PtKRbC$_2$ (P3m1) was studied in HSE, where its volume per atom equals 25.5 Å³/atom.
Within DFT-LDA, SiSeS (P2/m) is found to have a volume per atom of 19.2 Å³/atom.
Within r²SCAN+SOC, In3AlP4 (Pmm2) is found to have a volume per atom of 24.3 Å³/atom.
InAu$_2$Pd (P4/mmm) was studied in vdW-DF-C09, where its volume per atom equals 17.4 Å³/atom.
Cd$_3$Mg$_3$Se$_2$Te$_4$ (P3m1) (+1% (0001) biaxial strain) was studied in MACE-MPA-0 (machine-learned potential), where its volume per atom equals 33.6 Å³/atom.
Within HSE, Ga$_2$S$_2$Se (Cc) is found to have a volume per atom of 23.6 Å³/atom.
Within PET-OMat-S (machine-learned potential), Y$_3$Cu$_3$SeS$_5$ (P31m) is found to have a volume per atom of 23.7 Å³/atom.
CoTa$_4$Si (I422) was studied in GAM, where its volume per atom equals 15.6 Å³/atom.
V$_3$TaS$_4$Se$_4$ (P3m1) was studied in rVV10, where its volume per atom equals 20.0 Å³/atom.
Within rVV10, AuBrCl (P21/m) is found to have a volume per atom of 27.4 Å³/atom.
Within PET-OMat-S (machine-learned potential), Mn$_4$PdCo$_3$ (Im$\bar{3}$m) is found to have a volume per atom of 12.5 Å³/atom.
Zr$_3$Mg (Fmmm) was studied in MACE-MPA-0 (machine-learned potential), where its volume per atom equals 22.4 Å³/atom.